Simulation summary

Q: What does r2SCAN+rVV10 give for the reaction O-Si(OEt)3* + H2O → O-Si(OH)(OEt)2* + EtOH (co-reactant's ligand exchange; following O-H* + Si(OEt)4 → O-Si(OEt)3* + EtOH; the grafted Si is bonded to one O of the surface) on OH-terminated amorphous SiO₂ (4.1 OH/nm²) (1.45 nm² slab cell) (remark: this method missed its lab check on barriers; a higher saddle may lie on the way; a lower path may exist; one patch of a glass that a learned potential made)?
A: The activation barrier from the adsorbed state is 1.07 eV, the transition-state energy relative to the separated reactants is 0.54 eV and the ΔE‡_rev (adsorbed products) is 0.59 eV.